First-principles data

1. dried amorphous SiO2 substrate with exposed, strained silicon sites and 1.4 × 10¹⁴ free OH groups per cm², C atom (bonded to 2 H and 2 C; C-C 1.52 to 1.54 Å) of intact adsorbed BuPO3H2, adsorbed at an areal density of 0.69/nm²: PBEsol ΔSCF on r2SCAN+rVV10 geometries (remark: not checked against measurements; one small patch, and a learned potential made the glass; the surface is metastable, as it has a lower form; at best metastable, as a reacted form is lower) core-level C 1s binding-energy shift (relative to C bonded to 2 H and 2 C in gaseous BuPO3H2, 1.52 and 1.53 Å from its heavy neighbours) 0.51 eV